| crystal | symmetry | system | method | remark | result |
|---|---|---|---|---|---|
| Mo/TiN/Mo trilayer of bcc Mo(110) and N-terminated rock-salt TiN(111), 7 atomic planes thick | - | bottom-up layer order, 10:9:10 surface-cell ratio, up to 0.9% applied strain, close-packed rows parallel | r²SCAN | an idealized interface | interlayer spacing (between the TiN and the upper Mo) 1.24 Å; shortest N-Mo distance (between the TiN and the upper Mo) 2.07 Å; shortest Ti-Mo distance (between the TiN and the upper Mo) 2.90 Å |
| gaseous RhBr2 | - | - | ωB97M-V//PBE0-D3(BJ) | - | energy of the broken-symmetry doublet relative to the quartet 42.2 kJ/mol |
| single Cu adatom on C-covered Ir(111) (θ_C = 0.25 ML) | - | - | PBEsol | not checked against measurements; the added element's arrangement is assumed | hopping diffusion barrier in the easiest direction 0.842 eV |
| crystalline InGaZnO₄ (R3m) at a substitutional Ce doping level of 1.4×10²¹/cm³ (Ga-site fraction 11.1%) | - | Ga and Zn on separate crystal planes, periodically arranged neutral dopants, cell fixed to the undoped r2SCAN one, spin-orbit interaction omitted | r²SCAN | not checked against measurements; the band is ill-defined, so it's taken as rigid; dopant states pin the Fermi level, so the carrier count is an estimate | Fermi level above the conduction band edge 0.659 eV |
| amorphous Si₃N₄ slab bearing 4.3 NH₂ and 4.3 NH per square nanometer of surface | - | etch step (*N)SiF3 + HF(g) + H2O(g) → *NH + H2O(g) + SiF4(g) (HF breaking the last Si-N back bond, with H2O as the proton's relay; once the site has reacted with 2 HF; the site also has a dative bond to *NH2), attack on the 1.72 Å bond of Si, initially 1.61, 1.61 and 1.63 Å from its three F neighbours and 1.72 and 2.15 Å from its two N neighbours, 1.16 nm² slab cell | transition-state theory on HSE06-D3(BJ)//r²SCAN+rVV10 with a CCSD(T) cluster correction | r2SCAN+rVV10 missed its lab check on barriers; a higher saddle may lie on the way; its edge-sharing tetrahedra may be unusually reactive; one patch of a glass that a learned potential made; one site of one small amorphous model; the surface is metastable, as it has a lower form | log10 of the rate constant of crossing the barrier in s⁻¹ (from the adsorbed state, 25 °C) -12.5; log10 of the rate constant of crossing the barrier in s⁻¹ (from the adsorbed state, 250 °C) -2.1; log10 of the rate constant of crossing the barrier in s⁻¹ (from the adsorbed state, 600 °C) 3.3 |
| α-cristobalite SiO₂(101) slab terminated by 4.9 single Si–OH groups per nm² of surface | - | etch step (*O)3Hf(OH) + HF(g) → (*O)3HfF + H2O(g) (HF replacing OH; Hf in place of the reacting Si atom), 1.63 nm² surface cell | HSE06-D3(BJ)//r²SCAN+rVV10 with a ωB97M-V cluster correction | r2SCAN+rVV10 missed its lab check on barriers; a barrierless path may exist; a higher saddle may lie on the way; the saddle covers only a later part of the step; the saddle covers only part of the step | reverse barrier (from the adsorbed products) 0.05 eV |
| water-mediated B–F bond cleavage in aqueous [B(OH)₃–F]⁻ | - | 3 further explicit waters, in pure water, dissociative path | LC-ωPBE-D3(BJ)/SMD//B3LYP-D4 | this method missed its lab check; the change with temperature is unreliable | log10 of the Eyring rate per bond in s⁻¹ (80 °C, in pure water) 4.7; log10 of the Eyring rate per bond in s⁻¹ (160 °C, in pure water) 4.7 |
| interstitial C near the interface of SiO2 on 4H-SiC(11-20) | - | 0.9 Å into the amorphous SiO2 from interface 1, bonded to 1 C + 1 O at charge +2, bonded to 1 O at charge -2 | HSE06 | one site in one model; the defect moves or rebonds away from this site; its depth differs with its charge | net spin moment (charge state -1) 1 μB; length of the C atom's shortest bond, to O (charge state -1) 1.176 Å; intrinsic atomic orbital (IAO) charge of the C atom (charge state -1) 0.43 e; largest Hirshfeld spin of one atom, on C (charge state -1) 0.53 μB |
| [WCl₆]- in aqueous media | - | doublet state, octahedral geometry | B3LYP-D4/C-PCM with no outer waters | a structure keeps a stray imaginary mode | shortest bond length from W to Cl 2.358 Å; longest bond length from W to Cl 2.363 Å |
| Ga-substituted wurtzite Al₀.₇₅Sc₀.₂₅N (16.7% cation-site substitution) | - | (0001) epitaxial film, -1% biaxial strain, alloy modeled by one Al₂₈Sc₁₂Ga₈N₄₈ SQS | r²SCAN+rVV10 | - | mean Born effective charge of Al (perpendicular to c) 2.61 e; mean Born effective charge of Al (along c) 2.71 e; mean Born effective charge of Ga (perpendicular to c) 2.63 e; mean Born effective charge of Ga (along c) 2.77 e; mean Born effective charge of Sc (perpendicular to c) 3.01 e; mean Born effective charge of Sc (along c) 3.22 e |
| bcc elemental tantalum | - | - | r²SCAN | not checked against measurements | Fermi surface area summed over both spins 70.6 Å⁻²; mean Fermi velocity 6.94 ×10⁵ m/s; density of states at the Fermi level 1.22 states/(eV atom) |
| amorphous InGaZnO₄ quenched at 3 K/ps | - | Ga atom (bonded to 4 O; 2.32 Å from the defect) at interstitial H (charge +1; as a hydroxyl; nearest metals Ga at 2.3 Å, Zn at 2.4 Å, Zn at 2.5 Å, Ga at 2.6 Å and Zn at 3.2 Å) | HSE06 on r²SCAN geometries | such values missed their lab check; a learned potential made the glass | quadrupole coupling C_Q of ⁷¹Ga 11.6 MHz |
| aqueous reaction between the H₂F₃⁻ anion and Si(SiH₃)₃-H (a cluster analogue of silicon) that breaks the Si–H bond | - | associative pathway, 3 additional explicit waters, etchant concentration 1 mol/L | LC-ωPBE-D3(BJ)/SMD//B3LYP-D4 | this method missed its lab check | Gibbs energy barrier at 25 °C (largest rise from the reactants or any minimum reached first) 91.7 kJ/mol; log10 of the Eyring rate per bond in s⁻¹ (25 °C, 1 mol/L of etchant) -3.3 |
| h-BN-like ZnO with 66.7% Mg substitution on the cation sublattice, layers constrained to be planar | - | epitaxially strained to the (0001) plane of the wurtzite phase at +1% biaxial strain, single Mg₃₂Zn₁₆O₄₈ SQS | HSE06 on r²SCAN+rVV10 geometries | not checked against measurements | highest filled level relative to the wurtzite film's (aligned at the anions) 0.44 eV; lowest empty level relative to the wurtzite film's (aligned at the anions) 0.63 eV |
| hexagonal pentatitanium trisilicide | #193 | Ti-site vacancy (V(Ti)), m2m site (multiplicity 6) | RPBE + dilute-defect thermodynamics with r²SCAN vibrations | the same calculation in r2SCAN missed its lab check on diffusion in compounds | log10 of the equilibrium concentration per lattice site at 400 °C (stoichiometric crystal) -23.1; log10 of the equilibrium concentration per lattice site at 400 °C (0.2 at.% excess Si) -18.2; log10 of the equilibrium concentration per lattice site at 400 °C (0.2 at.% excess Ti) -26.2 |
| CH2CHC adsorbed on Si-terminated Mo3Si(110) | - | - | r²SCAN+rVV10//rev-vdW-DF2 | the same calculation in rev-vdW-DF2 missed its lab check | formation energy (against CH4(g) and H2(g)) 3.38 eV |
| hexagonal Ti₂AlC | #194 | B in an interstitial position (Bᵢ), B₂H₆ and H₂ partial pressures of 1 bar each, compound formation neglected | r²SCAN+rVV10 on rescaled r²SCAN geometries | not checked against measurements; beyond the dilute limit, so only a formal value | log10 of the solubility in B atoms per host atom (100 °C) 5.2; log10 of the solubility in B atoms per host atom (400 °C) 5.2; log10 of the solubility in B atoms per host atom (800 °C) 5.4 |
| reaction Si(SiH₃)₂(OH)-SiH₃ + HF (Si-Si cleavage, aqueous, Si cluster model) | - | associative pathway, 4 additional explicit waters, etchant concentration 1 mol/L | ωB97M-V/SMD//B3LYP-D4 | this method missed its lab check | Gibbs energy of the reactant complex relative to the separated reactants (25 °C) 24.4 kJ/mol; Gibbs energy of the first transition state relative to the separated reactants (Si-F forms, 25 °C) 68.8 kJ/mol; Gibbs energy of the first intermediate relative to the separated reactants (adduct, 25 °C) 58.4 kJ/mol; Gibbs energy of the second transition state relative to the separated reactants (Si-Si breaks, 25 °C) 90.2 kJ/mol; Gibbs energy of the second intermediate relative to the separated reactants (with the bond broken and a new group on the center, 25 °C) 80.8 kJ/mol; Gibbs energy of the third transition state relative to the separated reactants (H transfer, 25 °C) 83.1 kJ/mol |
| gas-phase reaction SiH3Me + HF → SiH2MeF + H2 | - | - | transition-state theory on CCSD(T)//PBE0-D3(BJ) | not checked against measurements; the barrier from the reactants' complex may be much higher | log10 of the rate per molecule in s⁻¹ under 100 Pa of the co-reactant (200 °C) -11.1; log10 of the rate per molecule in s⁻¹ under 100 Pa of the co-reactant (300 °C) -8.5; log10 of the rate per molecule in s⁻¹ under 100 Pa of the co-reactant (400 °C) -6.6 |
| pair of neutral Br and Pb atoms in vacuum | - | lowest electronic state found, head-on collision, vs. center-of-mass energy | scalar-relativistic LDA | not checked against measurements; lacks spin-orbit coupling, which matters here | distance of closest approach (at 1 eV) 1.933 Å; distance of closest approach (at 3 eV) 1.865 Å; distance of closest approach (at 10 eV) 1.708 Å; distance of closest approach (at 30 eV) 1.490 Å; distance of closest approach (at 100 eV) 1.209 Å |
| Si–N bond cleavage in the silicon nitride cluster model SiF₃-NHSiH₃ by F⁻ with NH₄⁺ in aqueous solution | - | microsolvated by 3 additional H2O, c(preassociated etchant) = 1 mol/L, associative path | ωB97M-V/C-PCM//B3LYP-D4 | this method missed its lab check | Gibbs energy of the reactant complex relative to the separated reactants (25 °C) 22.7 kJ/mol; Gibbs energy of the first transition state relative to the separated reactants (Si-F forms, 25 °C) 23.9 kJ/mol; Gibbs energy of the first intermediate relative to the separated reactants (adduct, 25 °C) -30.3 kJ/mol; Gibbs energy of the second intermediate relative to the separated reactants (adduct, 25 °C) 3.6 kJ/mol; Gibbs energy of the third transition state relative to the separated reactants (H transfer, 25 °C) 5.2 kJ/mol; Gibbs energy of the third intermediate relative to the separated reactants (adduct, 25 °C) -29.6 kJ/mol |
| CH₂CH/Ru(101̄1) adsorption system | - | - | rev-vdW-DF2 | this method missed its lab check | formation energy (against CH4(g) and H2(g)) 1.10 eV |
| Al₂O₃ in non-crystalline form | - | one He atom, bottleneck of one cell, ring = 4 Al + 4 O, d(bottleneck center–nearest atom) = 1.91 Å in the unperturbed host, guest–host d_min = 2.05 Å for He···O | PBE0-D3(BJ) on r²SCAN+rVV10 geometries | not checked against measurements; a learned potential made the glass | barrier to permeation (highest point of the easiest path through the glass, relative to the free gas) 1.51 eV; barrier to diffusion (highest point of the easiest path through the glass, relative to the lowest site) 1.35 eV |
| the reaction Rh(CH2CHCH2)(CO)2(g) + 1/2 CH3OH(g) → Rh(s) + CH3CHCH2(g) + 1/2 HCHO(g) + 2 CO(g) | - | - | optB88-vdW//rev-vdW-DF2 | this method missed its lab check, putting depositions too far uphill | electronic reaction energy 1.18 eV; reaction free energy with each gas at 1 bar (200 °C) -0.32 eV; reaction free energy with each gas at 1 bar (300 °C) -0.60 eV; reaction free energy with each gas at 1 bar (400 °C) -0.87 eV |
| tetragonal GeSi₃ | #115 | Mn-for-Si substitution (Mn(Si)), ordered alloy, host site 2g (neighbors: 2 × Si, 2 × Ge, ⟨d⟩ = 2.38 Å) | HSE06 | less sure for a partly filled d or f shell; this method missed its lab check | transition level above valence band (+1/0) 0.13 eV; transition level below conduction band (+1/0) 0.79 eV; transition level above valence band (0/-1) 0.46 eV; transition level below conduction band (0/-1) 0.47 eV |
| third transition state in the aqueous cleavage of the Si-O bond of Si(OH)3-OZr(OH)3 (a cluster model of a silicate of Zr) by acid hydrolysis with H3O⁺ | - | 3 further explicit waters, etchant at 1 mol/L, associative path; at this point: Si-O breaks | B3LYP-D4/C-PCM | - | Si-O distance (bond to the leaving group) 2.252 Å; magnitude of the imaginary frequency 167 cm-1 |
| HfO₂ on (110) GaAs | - | Hf atom (bonded to 6 O at 1.95 to 2.58 Å; 5.7 Å into the amorphous HfO2 from the interface) in a stack | HSE06 | one small model of the interface | intrinsic-atomic-orbital (IAO) charge of Hf (ground state) 1.53 e |
| diffusion of the Al vacancy along the coincidence interface of Al3Sc(111) with Si-terminated 3C-SiC(111) | - | matched at 4:13 surface cells, rotated by 13.9°, SiC strained by 4.1% and 4.1% | r²SCAN | this method missed its lab check; an idealized interface | migration barrier (along [10-1]) 1.37 eV; migration barrier (along [-12-1]) 1.37 eV; migration barrier in the easiest direction minus the bulk's 0.31 eV; migration barrier in the easiest direction minus the bulk's, plus the segregation energy -0.46 eV |
| perovskite polymorph of BaTiO₃ | - | epitaxial (110) film, in-plane biaxial strain of -2%, orthorhombic Amm2, pseudocubic a ≤ b | r²SCAN+rVV10 | not checked against measurements; the cell is polar, so this may be a frozen ferroelectric's response | ionic polarization from formal charges 20.8 μC/cm² |
| pair of neutral Be and V atoms in vacuum | - | lowest-energy electronic solution found, vs. two non-interacting atoms | scalar-relativistic CCSD(T) | not checked against measurements | interaction energy (1.4 Å apart) 4.724 eV; interaction energy (1.5 Å apart) 3.345 eV; interaction energy (1.6 Å apart) 2.260 eV; interaction energy (1.8 Å apart) 0.754 eV; interaction energy (2 Å apart) -0.106 eV |
| Si–Si bond scission by H₂F₃⁻ in water for the silicon model cluster Si(OH)₃–SiH₃ | - | associative pathway, 3 additional explicit waters, etchant concentration 1 mol/L | PBE0-D3(BJ)/SMD//B3LYP-D4 | this method missed its lab check; the change with temperature is unreliable | log10 of the Eyring rate per bond in s⁻¹ (80 °C, 1 mol/L of etchant) 3.3 |
| gas-phase dissociative electron attachment e⁻ + Htfac → CF3C(OH)CHC(O)CH2⁻ (rearranged) + H | - | parent molecule: trifluoroacetylacetone (enol) | ωB97M-V//ωB97X-D3(BJ) | not checked against measurements | thermochemical threshold energy at 0 K 1.12 eV |